Simulation summary

crystal & case & functional & remark & result \\
\hline
reaction of H3PO4 with Si(OSiH3)3–OH (model compound for SiO2) that cleaves the Si–O linkage in aqueous solution & 3 extra explicit H2O, [etchant] = 1 M, associative pathway & r²SCAN-D4/SMD//B3LYP-D4 & this method missed its lab check & Gibbs energy barrier at 25 °C (largest rise from the reactants or any minimum reached first) 60.1 kJ/mol; log10 of the Eyring rate per bond in s⁻¹ (25 °C, 1 mol/L of etchant) 2.3 \\
the aqueous cleavage of the Si-Si bond of SiH(GeH3)(SiH3)-SiH3 (a cluster model of SiGe) by HF2⁻ & 3 further explicit waters, etchant at 1 mol/L, an alternative to the lowest path found, direct path with no adduct & ωB97M-V/SMD//B3LYP-D4 & this method missed its lab check & Gibbs energy barrier at 25 °C (largest rise from the reactants or any minimum reached first) 133.1 kJ/mol \\
aqueous-phase Si–N bond breaking by HF in silicon nitride modeled by the Si(NH2)2F-NHSiH3 cluster & with 3 extra explicit water molecules and 1 M etchant, via an associative route other than the lowest route identified & DLPNO-CCSD(T)/CBS//B3LYP-D4 plus ωB97M-V/SMD solvation & this method missed its lab check; ωB97M-V's Si-N barriers are far below those from measured etch rates & Gibbs energy barrier at 25 °C (largest rise from the reactants or any minimum reached first) 83.9 kJ/mol \\
the aqueous cleavage of the Si-Ge bond of SiH2(OH)-Ge(SiH3)3 (a cluster model of SiGe) by HF2⁻ & 3 further explicit waters, etchant at 1 mol/L, associative path & r²SCAN-D4/SMD//B3LYP-D4 & this method missed its lab check; rough, as its top isn't a saddle; ωB97M-V's barriers for Ge and SiGe are far above those from measured etch rates & Gibbs energy barrier at 25 °C (largest rise from the reactants or any minimum reached first) 64.9 kJ/mol; log10 of the Eyring rate per bond in s⁻¹ (25 °C, 1 mol/L of etchant) 1.4 \\
Ga–P bond oxidation in GaCl2(H2O)-PH2 (GaP cluster model) by aqueous H2O2 & 3 additional explicit waters, etchant concentration 1 mol L⁻¹, via a stepwise oxidation mechanism, not the lowest route located & ωB97M-V/C-PCM//B3LYP-D4 & this method missed its lab check; probably too high, as this functional overestimates saddles with a long O-O bond; the metal has fewer neighbors than in many solids, so may react far more easily than its film; the metal may hold too few waters; ωB97M-V's barriers on metals are below measured ones & Gibbs energy barrier at 25 °C (largest rise from the reactants or any minimum reached first) 106.1 kJ/mol \\
combined attack of HF(aq) and H3O⁺(aq) that cleaves the Si–N bond in silicon nitride modeled as the cluster Si(NH2)3-N(SiH3)2 & 3 additional explicit water molecules, 1 M preassociated etchant, associative pathway & LC-ωPBE-D3(BJ)/SMD//B3LYP-D4 & this method missed its lab check; probably overstates the barrier, as another protonated group would leave first; ωB97M-V's Si-N barriers are far below those from measured etch rates & Gibbs energy barrier at 25 °C (largest rise from the reactants or any minimum reached first) 76.0 kJ/mol; log10 of the Eyring rate per bond in s⁻¹ (25 °C, 1 mol/L of preassociated etchant) -0.5 \\
aqueous-phase silicon–nitrogen bond hydrolysis assisted by H3PO4 in silicon nitride modeled as the SiF3-NH2 cluster & with 3 extra explicit water molecules and 1 M etchant, via an associative route other than the lowest route identified & r²SCAN-D4/SMD//B3LYP-D4 & this method missed its lab check; ωB97M-V's Si-N barriers are far below those from measured etch rates & Gibbs energy barrier at 25 °C (largest rise from the reactants or any minimum reached first) 61.9 kJ/mol \\
bond-cleaving attack of HF, accompanied by HCl, on the Si–N bond of the Si3N4 cluster model Si(NH2)2(OH)-NHSiH3 in water & 3 additional explicit water molecules, 1 M preassociated etchant, associative pathway & LC-ωPBE-D3(BJ)/SMD//B3LYP-D4 & this method missed its lab check; probably overstates the barrier, as another protonated group would leave first; ωB97M-V's Si-N barriers are far below those from measured etch rates & Gibbs energy barrier at 25 °C (largest rise from the reactants or any minimum reached first) 40.0 kJ/mol; log10 of the Eyring rate per bond in s⁻¹ (25 °C, 1 mol/L of preassociated etchant) 5.8 \\
Ge–H bond cleavage by F⁻ in the germanium cluster model Ge(GeH3)F2–H in aqueous solution & 3 extra explicit H2O, [etchant] = 1 M, associative pathway & LC-ωPBE-D3(BJ)/SMD//B3LYP-D4 & this method missed its lab check; ωB97M-V's barriers for Ge and SiGe are far above those from measured etch rates & Gibbs energy barrier at 25 °C (largest rise from the reactants or any minimum reached first) 148.5 kJ/mol; log10 of the Eyring rate per bond in s⁻¹ (25 °C, 1 mol/L of etchant) -13.2 \\
the aqueous cleavage of the Si-H bond of Si(SiH3)(PH2)(OH)-H (a cluster model of silicon with phosphorus) by F⁻ & 3 further explicit waters, etchant at 1 mol/L, associative path & DLPNO-CCSD(T)/CBS//B3LYP-D4 plus ωB97M-V/SMD solvation & this method missed its lab check; rough, as its top isn't a saddle & Gibbs energy barrier at 25 °C (largest rise from the reactants or any minimum reached first) 94.1 kJ/mol; log10 of the Eyring rate per bond in s⁻¹ (25 °C, 1 mol/L of etchant) -3.7 \\
aqueous-phase Si–H hydrolysis by H2O in the SiH(SiH3)2-H cluster model of Si & competing direct path, no adduct formed, not the lowest path found, 3 extra explicit waters, pure water & ωB97M-V/SMD//B3LYP-D4 & this method missed its lab check & Gibbs energy barrier at 25 °C (largest rise from the reactants or any minimum reached first) 128.9 kJ/mol \\
aqueous cleavage of the Si-O bond of Si(OH)2-O in the ring Si(OH)2O(Si(OH)2O)3 (a cluster model of SiO2) by HF & with 3 extra explicit water molecules and 1 M etchant, via an associative route other than the lowest route identified & ωB97M-V/SMD//B3LYP-D4 & this method missed its lab check & Gibbs energy barrier at 25 °C (largest rise from the reactants or any minimum reached first) 61.0 kJ/mol \\
the aqueous cleavage of the Si-O bond of Si(OH)3-OB(OH)3⁻ (a cluster model of borosilicate glass) by HF2⁻ & 3 further explicit waters, etchant at 1 mol/L, an alternative to the lowest path found, associative path & LC-ωPBE-D3(BJ)/SMD//B3LYP-D4 & this method missed its lab check; continuum solvation is poor at so high a charge & Gibbs energy barrier at 25 °C (largest rise from the reactants or any minimum reached first) 65.2 kJ/mol \\
aqueous cleavage of the Si-O bond of Si(OSi(OH)3)(OH)2-OSi(OH)3 (a cluster model of SiO2) by water & associative mechanism in pure water, 3 extra explicit H2O, alternative to the lowest-energy path found & LC-ωPBE-D3(BJ)/SMD//B3LYP-D4 & this method missed its lab check & Gibbs energy barrier at 25 °C (largest rise from the reactants or any minimum reached first) 81.8 kJ/mol \\
the aqueous cleavage of the Si-O bond of Si(OH)2-O in the ring Si(OH)2O(Si(OH)2O)3 (a cluster model of SiO2) by H3PO4 & 3 further explicit waters, etchant at 1 mol/L, an alternative to the lowest path found, associative path & LC-ωPBE-D3(BJ)/SMD//B3LYP-D4 & this method missed its lab check & Gibbs energy barrier at 25 °C (largest rise from the reactants or any minimum reached first) 69.4 kJ/mol \\
the aqueous cleavage of the Si-O bond of Si(OH)-O at a corner of the cube Si8O12, whose other corners bear H (a cluster model of SiO2) by water & 3 further explicit waters, in pure water, associative path & r²SCAN-D4/SMD//B3LYP-D4 & this method missed its lab check & Gibbs energy barrier at 25 °C (largest rise from the reactants or any minimum reached first) 86.6 kJ/mol; log10 of the Eyring rate per bond in s⁻¹ (25 °C, in pure water) -2.4 \\
aqueous oxidation of the Si-C bond of Si(OSiH3)3-CH3 (a cluster model of a low-k organosilicate) by HO2⁻ & multistep oxidation in 1 M etchant with 3 extra explicit solvent waters & LC-ωPBE-D3(BJ)/SMD//B3LYP-D4 & this method missed its lab check & Gibbs energy barrier at 25 °C (largest rise from the reactants or any minimum reached first) 147.9 kJ/mol; log10 of the Eyring rate per bond in s⁻¹ (25 °C, 1 mol/L of etchant) -13.1 \\
Si–C bond cleavage in the SiC or SiCO cluster model Si(OH)3-CH2SiH3 by H3PO4 in aqueous solution & 3 extra explicit H2O, [etchant] = 1 M, dissociative mechanism & r²SCAN-D4/SMD//B3LYP-D4 & this method missed its lab check & Gibbs energy barrier at 25 °C (largest rise from the reactants or any minimum reached first) 127.8 kJ/mol; log10 of the Eyring rate per bond in s⁻¹ (25 °C, 1 mol/L of etchant) -9.6 \\
Al–N bond-breaking reaction of the AlN model cluster Al(OH)2(H2O)-NHAl(OH)2(H2O) with HO2⁻ (O–O bond retained) in water & 3 additional explicit waters, etchant concentration 1 mol/L, via initial coordination of the entering group to the metal & LC-ωPBE-D3(BJ)/SMD//B3LYP-D4 & this method missed its lab check; the metal has fewer neighbors than in many solids, so may react far more easily than its film; the metal may hold too few waters; ωB97M-V's barriers on metals are below measured ones; forms with a further bridge, which can be much lower, were left out & Gibbs energy barrier at 25 °C (largest rise from the reactants or any minimum reached first) 72.1 kJ/mol; log10 of the Eyring rate per bond in s⁻¹ (25 °C, 1 mol/L of etchant) 0.2 \\
aqueous cleavage of the Al-O bond of Al(OH)2(H2O)-OSi(OH)3 (a cluster model of a silicate of Al) by acid hydrolysis with H3O⁺ & reactants plus 3 explicit H2O, etchant conc. 1 M, hydrolysis route & LC-ωPBE-D3(BJ)/SMD//B3LYP-D4 & this method missed its lab check; the metal has fewer neighbors than in many solids, so may react far more easily than its film; the metal may hold too few waters; ωB97M-V's barriers on metals are below measured ones; forms with a further bridge, which can be much lower, were left out & Gibbs energy barrier at 25 °C (largest rise from the reactants or any minimum reached first) 37.7 kJ/mol; log10 of the Eyring rate per bond in s⁻¹ (25 °C, 1 mol/L of etchant) 6.2 \\
aqueous Si–F bond cleavage in Si(OH)F2-F by H2O with the assistance of HF & 3 extra explicit H2O, [etchant] = 1 M, associative pathway & LC-ωPBE-D3(BJ)/SMD//B3LYP-D4 & this method missed its lab check & Gibbs energy barrier at 25 °C (largest rise from the reactants or any minimum reached first, even off the path) 63.2 kJ/mol; log10 of the Eyring rate per bond in s⁻¹ (25 °C, 1 mol/L of etchant) 1.7 \\
rupture of the Si–O bond of Si(OH)3-OSiH3 (a molecular model of SiO2) on attack by acetic acid in water & 3 extra explicit H2O, [etchant] = 1 M, associative pathway & ωB97M-V/SMD//B3LYP-D4 & this method missed its lab check & Gibbs energy barrier at 25 °C (largest rise from the reactants or any minimum reached first) 79.2 kJ/mol; log10 of the Eyring rate per bond in s⁻¹ (25 °C, 1 mol/L of etchant) -1.1; log10 of the second-order Eyring rate constant per bond in L mol⁻¹ s⁻¹ (25 °C, dilute limit) -1.1 \\
the aqueous cleavage of the Si-O bond of Si(OSiH3)2(OH)-OSiH3 (a cluster model of SiO2) by water (helped by acetic acid) & 3 further explicit waters, etchant at 1 mol/L, associative path & LC-ωPBE-D3(BJ)/SMD//B3LYP-D4 & this method missed its lab check & Gibbs energy barrier at 25 °C (largest rise from the reactants or any minimum reached first) 81.1 kJ/mol; log10 of the Eyring rate per bond in s⁻¹ (25 °C, 1 mol/L of etchant) -1.4 \\
the aqueous cleavage of the B-O bond of B(OH)2-OB(OH)2 (a cluster model of B2O3) by HF2⁻ & 3 further explicit waters, etchant at 1 mol/L, associative path & r²SCAN-D4/SMD//B3LYP-D4 & this method missed its lab check & Gibbs energy barrier at 25 °C (largest rise from the reactants or any minimum reached first) 34.7 kJ/mol; log10 of the Eyring rate per bond in s⁻¹ (25 °C, 1 mol/L of etchant) 6.7 \\